Computed values

We ran rev-vdW-DF2 on AlH(CH3)2 adsorbed on Al-terminated θ-CuAl2(001) precovered with 3.8 (Cp) per nm² (1.83 nm² cell) (remark: this method missed its lab check on clean surfaces; the surface itself rearranges; an adsorbed state may be short-lived; the search may have missed a lower arrangement of the layer) and found that its chemisorption or physisorption energy (negative if bound) is -0.82 eV.

When NMe3 adsorbed on bare monoclinic ZrO2(-111) (coverage 0.75 per nm², intact) is calculated with HSE06-D3//r²SCAN+rVV10, the E_slab+ads − E_slab − E_ads,free is -1.49 eV.

When Hf(NMe2)4 adsorbed on GaAs(100)-(2×2), ending in As dimers with one H each (coverage 0.78 per nm², intact) is calculated with r²SCAN+rVV10 (remark: not checked against measurements), the E_slab+ads − E_slab − E_ads,free is -0.90 eV.

When EtSH adsorbed on a free monolayer of MoSe2 (coverage 0.66 per nm², intact) is calculated with HSE06-D3//r²SCAN+rVV10 (remark: not checked against measurements), the E_slab+ads − E_slab − E_ads,free is -0.50 eV.

We ran rev-vdW-DF2 on the Si-terminated HfSi(210) slab with HF adsorbed (bulk axes b < c < a) (remark: this method missed its lab check) and found that its chemisorption or physisorption energy (negative if bound) is -0.64 eV.

When dicobalt hexacarbonyl tert-butylacetylene adsorbed on fluorinated bixbyite In2O3(111), with 3.4 bridging F per nm² (coverage 0.56 per nm², intact) is calculated with ωB97M-V//r²SCAN+rVV10 (remark: not checked against measurements), the E_slab+ads − E_slab − E_ads,free is -1.17 eV.

We ran r²SCAN+rVV10 on adsorbed BCl₃ on bare Au(111) (coverage 0.86 per nm², intact) (remark: this method missed its lab check; the real surface's reconstruction is left out) and found that its E_slab+ads − E_slab − E_ads,free is -0.52 eV.

When SiH₂I₂ adsorbed on the clean MgO(100) surface (coverage 0.71 per nm², intact) is calculated with rev-vdW-DF2//r²SCAN+rVV10 (remark: not checked against measurements), the E_slab+ads − E_slab − E_ads,free is -1.14 eV.